GaAl2BAs4 (Pm) by PET-OMAD-S (machine-learned potential) => formation energy -0.19 eV/atom
SrRhNi (Imma) by SevenNet-0 (machine-learned potential) => formation energy -0.15 eV/atom
orthorhombic ordered Hg0.25Cd0.75Se0.5Te0.5 (Amm2, no. 38) by PBEsol => formation energy -0.38 eV/atom
MnFeCoSn (Pmmm) by RPA@PBEsol (remark: doubtful: it includes the strain energy of another functional's geometry) => formation energy 0.00 eV/atom
cubic HfRhCuSn (F-43m, no. 216) by PBEsol => formation energy -0.53 eV/atom
tetragonal ZnMnSn (P4/nmm, no. 129) by PBEsol (remark: not the ground state) => formation energy 0.02 eV/atom
rhombohedral MgCd6Se5Te2 (R3m, no. 160) by MACE-MPA-0 (machine-learned potential) => formation energy -0.65 eV/atom
Cu2Ag (Fd-3m) by LDA => formation energy 0.07 eV/atom